First-principles data

optB88-vdW//r2SCAN+rVV10 gives methoxo(methyl)bis(methylcyclopentadienyl)hafnium adsorbed on a full inhibitor layer of (dimethylamino)trimethylsilane (bound by SiMe3(NMe2) + H* → SiC3H9* + C2H7N; 2.8 per nm²) on a-SiO2 slab with 4.1 surface OH per nm² (in-plane cell area 1.45 nm²) (remark: not checked against measurements; one patch of a glass that a learned potential made; the slab has a lower form) an E_ads of the molecule (negative = bound) of -0.97 eV.